First-principles data

a-GeSeS (atomic ratio Ge:Se:S = 28:16:56) / r2SCAN+rVV10 (remark: a learned potential made the glass; its conductivities tend to be high) / κ_min (Cahill-Pohl, 300 K) 0.28 W/(m K) / κ_min (Cahill-Pohl, high-T limit) 0.28 W/(m K) / longitudinal elastic wave speed 2.30 km s⁻¹ / transverse elastic wave velocity 1.28 km s⁻¹
amorphous Si69Zn31 oxide / r2SCAN+rVV10 (remark: a learned potential made the glass) / mass density ρm 2.935 g/cm^3 / Young's modulus 61.012 GPa / avg. CN of cations 3.942 / mean bond length ⟨d⟩ 1.725 Å / formation energy per atom -2.617 eV atom⁻¹